First-principles data

crystal, symmetry, case, method, result, lab value
beta-Ga2O3, -, "(001) surface, 16.9 Å slab", r²SCAN+D3(BJ), electron affinity 5.31 eV, Ga2O3 (C2/m): electron affinity 4 eV (approximate)
CsInI2, P-3m1, -, HSE06@PBE, calculated band gap 2.99 eV, -
KCdCl3, Pnma, "(010) surface, 8.1 Å film", HSE06, calculated band gap 5.07 eV, -
In4AlP3As2, "R3m, #160", "(11-20) surface, 8.2 Å slab", PW91, ionization potential 5.20 eV, -